DFT results

Within optB88-vdW//rev-vdW-DF2, CH3C(CH2)OH adsorbed on Mo(110) (remark: the same calculation in rev-vdW-DF2 missed its lab check on binding energies) is found to have a harmonic-oscillator adsorption free energy at 10 Pa, 200 °C of -0.50 eV, a harmonic-oscillator adsorption free energy at 10 Pa, 300 °C of -0.21 eV and a harmonic-oscillator adsorption free energy at 10 Pa, 400 °C of 0.07 eV.